1. h-BN, Mg-vacancy pair (Mg_B–Vac_B): r2SCAN meta-GGA (remark: Mg_B–v_B(0) can rearrange into a lower defect; Mg_B–v_B(0) has rearranged away from the named sites; Mg_B–v_B(-1) has rearranged away from the named sites; Mg_B–v_B can rearrange into a lower defect) (1-/0) CTL above the VBM 2.60 eV
2. PdGeSeS2 (C2/m), S vacancy, site 4i at 0.13 0 0.96: DD-RSH-CAM (0/2+) CTL above the VBM 0.65 eV, (0/2+) CTL below the CBM 1.83 eV, (1-/0) CTL above the VBM 1.60 eV, (1-/0) CTL below the CBM 0.88 eV, (2-/1-) CTL above the VBM 2.03 eV, (2-/1-) CTL below the CBM 0.44 eV
3. orthorhombic La3FeO7 (lanthanum iron oxide) (Cmcm, No. 63), (001) surface, half a plane of LaFe termination above 2 O, from the bulk band edges: HSE06 hybrid DFT E_vac − E_VBM 6.40 eV
4. ScV2Al20 (Fd-3m), dilute Cu solute: r2SCAN meta-GGA (remark: it replaces Al; with a chemical potential of 0.0 eV for the replaced atom) impurity solution energy relative to its pure element -0.45 eV